DFT (r2SCAN) gives antimony-121 Mössbauer spectra of RhAuSb4 [#14] a site-averaged isomer shift δ_IS (rel. to InSb) of -0.88 mm/s.
DFT (r2SCAN) gives Ru2TaIn [#123] a shortest Ru–In distance of 2.74 Å and a shortest Ru–Ta distance of 2.74 Å.
DFT (r2SCAN) predicts that CuAg2Au8 [C2/m] has an unscreened plasma energy of the conduction electrons of 7.87 eV, an unscreened plasma energy (minimum over polarisation directions) of 7.62 eV, a plasmonic quality factor −ε_1/ε_2 at 633 nm of 3.4, a fraction of incident sunlight absorbed by an opaque specimen of 20 %, a luminous transmittance T_lum for a 10 nm thin film of 54 % and a hyperbolic bandwidth of 0.00 eV.
r²SCAN+U gives Li3NiMn3O8 [P-1] an atomic volume of 9.4 Å³/atom.
DFT (r2SCAN) predicts that WMoNiB2 [#44] has a stiffness matrix element C44 of 207 GPa, a stiffness matrix element C55 of 262 GPa and a stiffness matrix element C66 of 207 GPa.
DFT (r2SCAN) gives NaPtPuO6 [#163] an energy above hull (E_hull) of 110 meV per atom, an energy of cohesion of 4.69 eV atom⁻¹, a density of 7.58 g/cm3 and an E_form (SOC) of -1.764 eV atom⁻¹.
DFT (r2SCAN) predicts that La6Co2Ge [Immm] has a plasma frequency of 1.77 eV, an rms Fermi velocity ⟨v_F²⟩^(1/2) of 2.69 ×10⁵ m/s, a λ × ρ_0 of 46.0 ×10⁻¹⁶ Ω m², a smallest principal plasma frequency of 1.75 eV, a max. plasma freq. of 1.80 eV and a ρλ product along the best axis of 43.3 ×10⁻¹⁶ Ω m².
r²SCAN+rVV10 gives La6BiP2S3 [#12] an average Bader charge of La of 1.62 e, an average Bader charge of Bi of -1.53 e, an average Bader charge of P of -1.85 e and an average Bader charge of S of -1.50 e.
DFT (r2SCAN) gives Yb2Ga [#62] (remark: metallic, and in good metals electrons carry most of the heat) a ratio of bulk to shear moduli (K/G) of 1.72, a longitudinal speed of sound of 2.73 km/s, a speed of sound (transverse waves) of 1.56 km/s, an average speed of sound of 1.74 km/s, a Debye temperature T_D of 175 K and a minimum lattice thermal conductivity of 0.37 W/(m K).
DFT (r2SCAN) predicts that TaCuSn2 [#129] has a computed energy band gap of 0.00 eV.
DFT (r2SCAN) gives Ca2PtAl3 [#166] a stiffness matrix element C11 of 154 GPa, a stiffness matrix element C12 of 43.8 GPa, a stiffness matrix element C13 of 45.5 GPa, a stiffness matrix element C33 of 169 GPa, a stiffness matrix element C44 of 56.4 GPa and a stiffness matrix element C14 of 6.7 GPa.
r²SCAN+U gives MnHfV2O6 [P1] a shortest V–O distance of 1.95 Å, a shortest Hf–O distance of 2.02 Å and a shortest Mn–O distance of 2.09 Å.